compound  symmetry  system  theory  result
CsBiSTe  R3m  -  MACE-MPA-0 (machine-learned potential)  elastic constant C44 14.91 GPa; Poisson's ratio (Hill average) 0.287; longitudinal speed of sound in a polycrystal 2.893 km/s; transverse speed of sound in a polycrystal 1.580 km/s; elastic Debye temperature 158.0 K
RuRh₃Co₂Al₆  P4/mmm  neutral missing Ru atom (v(Ru)), 48-atom supercell  r²SCAN  density of states within about 0.4 eV of the Fermi level 0.250 states/eV per atom; spin polarisation near the Fermi level 20.15 %; net spin moment of the cell 2.651 μB; largest spin moment on one atom 0.618 μB